Heusler AlMnIr2 by r2SCAN with spin-orbit coupling, self-consistent => self-consistent r2SCAN magnetocrystalline anisotropy constant K 5.22 MJ/m³, self-consistent r2SCAN magnetic anisotropy energy per magnetic atom 1.788 meV
GaZnIr4Mn2 [R-3m] by r2SCAN with spin-orbit coupling, self-consistent => self-consistent r2SCAN magnetocrystalline anisotropy constant K 17.42 MJ/m³, self-consistent r2SCAN magnetic anisotropy energy per magnetic atom 5.972 meV
RbCr2SbTe2 [P-6m2] by r2SCAN with spin-orbit coupling, self-consistent => self-consistent r2SCAN magnetocrystalline anisotropy constant K -1.03 MJ/m³, self-consistent r2SCAN magnetic anisotropy energy per magnetic atom -0.532 meV
Ir3Fe [Pmm2] by r2SCAN with spin-orbit coupling, self-consistent => self-consistent r2SCAN magnetocrystalline anisotropy constant K 4.58 MJ/m³, self-consistent r2SCAN magnetic anisotropy energy per magnetic atom 1.577 meV
MnRb2Br6 [Fm-3m] by r2SCAN with spin-orbit coupling, self-consistent => self-consistent r2SCAN magnetocrystalline anisotropy constant K -0.13 MJ/m³, self-consistent r2SCAN magnetic anisotropy energy per magnetic atom -0.228 meV
cubic rubidium manganese fluoride by the calculation of magnetocrystalline anisotropy (cubic symmetry alone, to second order) => self-consistent r2SCAN magnetocrystalline anisotropy constant K 0.00 MJ/m³, self-consistent r2SCAN magnetic anisotropy energy per magnetic atom 0.000 meV
L10 iron platinum [P4/mmm] by r2SCAN with spin-orbit coupling, self-consistent => self-consistent r2SCAN magnetocrystalline anisotropy constant K 10.15 MJ/m³, self-consistent r2SCAN magnetic anisotropy energy per magnetic atom 1.762 meV
Bi2MnMgBa [P4/nmm] by r2SCAN with spin-orbit coupling, self-consistent => self-consistent r2SCAN magnetocrystalline anisotropy constant K 1.27 MJ/m³, self-consistent r2SCAN magnetic anisotropy energy per magnetic atom 1.240 meV
FeGeOsO6 [P312] by r2SCAN with spin-orbit coupling, self-consistent => self-consistent r2SCAN magnetocrystalline anisotropy constant K 20.95 MJ/m³, self-consistent r2SCAN magnetic anisotropy energy per magnetic atom 6.046 meV